1. 4H-SiC, P–P defect pair (P(C)–P(Si)), 4H polytype, charge +1, spin 1/2, on the hexagonal site of C and the quasi-cubic site of Si, about Cs symmetry, nucleus: Si with 4 C at 1.88 to 1.90 Å, 2.78 Å from the atom with the most spin: HSE06 hybrid DFT (remark: this charge is never the stable one; rough, as it's sensitive to the k-mesh; the isotropic part lacks core polarization) ²⁹Si HFC Axx (principal value of smallest magnitude) -0.08 MHz, median-magnitude eigenvalue of A(²⁹Si) -0.19 MHz, ²⁹Si HF tensor principal value Aii (largest in magnitude) -4.09 MHz
2. diamond cubic Si, Be at a substitutional site (Be(Si)), charge -1, spin 1/2, about Cs symmetry, nucleus: Si with 4 Si at 2.36 to 2.37 Å, 5.8 Å from the atom with the most spin: HSE06 hybrid DFT (remark: probably depends on the cell's size; the isotropic part lacks core polarization) ²⁹Si HFC Axx (principal value of smallest magnitude) -4.70 MHz, median-magnitude eigenvalue of A(²⁹Si) -4.82 MHz, ²⁹Si HF tensor principal value Aii (largest in magnitude) -17.8 MHz
3. zinc-blende Si0.5Ge0.5 (F-43m), P–O defect pair (P(Ge)–O(i)), an ordered alloy, charge 0, spin 1/2, about Cs symmetry, nucleus: Si with 1 P at 2.31 Å and 3 Ge at 2.39 to 2.41 Å, 2.31 Å from the atom with the most spin: HSE06 hybrid DFT (remark: this charge is never the stable one; probably depends on the cell's size; sensitive to the k-mesh; the isotropic part lacks core polarization) ²⁹Si HFC Axx (principal value of smallest magnitude) -27.2 MHz, median-magnitude eigenvalue of A(²⁹Si) -27.5 MHz, ²⁹Si HF tensor principal value Aii (largest in magnitude) -37.6 MHz
4. ZrSiO4 (I41/amd), Al on Si's site next to Y on Zr's site, charge -1, spin 1/2, about Cs symmetry, nucleus: Si with 4 O at 1.62 to 1.63 Å, 3.51 Å from the atom with the most spin, mean of 2 alike: HSE06 hybrid DFT (remark: the isotropic part lacks core polarization) ²⁹Si HFC Axx (principal value of smallest magnitude) 0.62 MHz, median-magnitude eigenvalue of A(²⁹Si) 1.57 MHz, ²⁹Si HF tensor principal value Aii (largest in magnitude) 1.65 MHz
5. hexagonal La2O3, Si–Sr defect pair (Si(La)–Sr(La)), charge +1, spin 1/2, about C1 symmetry, nucleus: Si with 4 O at 1.65 to 1.67 Å, part of the defect, 3.4 Å from the atom with the most spin: HSE06 hybrid DFT (remark: a lower, rearranged state exists; the isotropic part lacks core polarization) ²⁹Si HFC Axx (principal value of smallest magnitude) 1.82 MHz, median-magnitude eigenvalue of A(²⁹Si) 3.00 MHz, ²⁹Si HF tensor principal value Aii (largest in magnitude) 3.24 MHz
6. α-quartz SiO2 (P3_221), Mg–Sn defect pair (Mg(Si)–Sn(Si)), charge -1, spin 1/2, about C1 symmetry, nucleus: Si with 4 O at 1.61 to 1.62 Å, 5.42 Å from the atom with the most spin: HSE06 hybrid DFT (remark: HSE06, which gave the structure, may spread the hole too far; the isotropic part lacks core polarization) ²⁹Si HFC Axx (principal value of smallest magnitude) 0.38 MHz, median-magnitude eigenvalue of A(²⁹Si) 0.95 MHz, ²⁹Si HF tensor principal value Aii (largest in magnitude) 1.03 MHz
7. HfSiO4 (I41/amd), P on Si's site next to interstitial H, charge -1, spin 1/2, about C1 symmetry, nucleus: Si with 4 O at 1.63 to 1.64 Å, 3.32 Å from the atom with the most spin: HSE06 hybrid DFT (remark: this charge is never the stable one; the isotropic part lacks core polarization) ²⁹Si HFC Axx (principal value of smallest magnitude) 0.05 MHz, median-magnitude eigenvalue of A(²⁹Si) 3.43 MHz, ²⁹Si HF tensor principal value Aii (largest in magnitude) 3.50 MHz
8. wurtzite AlN (P6_3mc), Hf–Si defect pair (Hf(Al)–Si(Al)), charge +1, spin 1/2, about C1 symmetry, nucleus: Si with 4 N at 1.73 to 1.78 Å, part of the defect, 3.25 Å from the atom with the most spin: HSE06 hybrid DFT (remark: sensitive to the k-mesh; the isotropic part lacks core polarization) ²⁹Si HFC Axx (principal value of smallest magnitude) -73.0 MHz, median-magnitude eigenvalue of A(²⁹Si) -73.3 MHz, ²⁹Si HF tensor principal value Aii (largest in magnitude) -81.9 MHz
9. β-Si3N4, Al–Al defect pair (Al(Si)–Al(Si)), charge -1, spin 1/2, about Cs symmetry, nucleus: Si with 4 N at 1.74 Å, 3.33 Å from the atom with the most spin, mean of 2 alike: HSE06 hybrid DFT (remark: the isotropic part lacks core polarization) ²⁹Si HFC Axx (principal value of smallest magnitude) 1.95 MHz, median-magnitude eigenvalue of A(²⁹Si) 3.56 MHz, ²⁹Si HF tensor principal value Aii (largest in magnitude) 3.69 MHz